monoclinic (P21/c) HfO2 with Ca on 6.25% of the cation sites and Ta on 12.5% of the cation sites, stress-free, one quasi-random Hf26Ta4Ca2O64 cell / r2SCAN+rVV10 / effective coordination number of Ta: 6.3 / mean bond length of Ta: 2.032 Å / effective coordination number of Hf: 6.7 / mean bond length of Hf: 2.124 Å / effective coordination number of Ca: 6.8 / mean bond length of Ca: 2.284 Å